DFT results

ZrSi5C6 (P3m1) / GFN1-xTB (tight binding) / c44: -79.86 GPa
Ni2TiBaSb2 (R3m), under uniaxial strain of -2% in the [0001] direction / MACE-MPA-0 (machine-learned potential) / energy relative to the unstrained structure: 2.503 meV atom⁻¹ / stress along the uniaxial loading direction (positive for tension): -1.746 GPa